compound & space group & functional & result \\
\hline
EuC2 & I4/mmm & r2SCAN & density of states N(E) averaged over approximately E$_{F}$ ± 0.2 eV 1.536 states/eV per atom; mean carrier speed at the Fermi energy 0.809 10⁵ m/s; spin polarization ratio near the Fermi energy 93.32 %; maximum site-projected spin moment 6.631 Bohr magnetons \\
tetragonal AlIr$_2$HfSr & I-4m2, tetragonal & HSE06 & density of states N(E) averaged over approximately E$_{F}$ ± 0.2 eV 0.421 states/eV per atom \\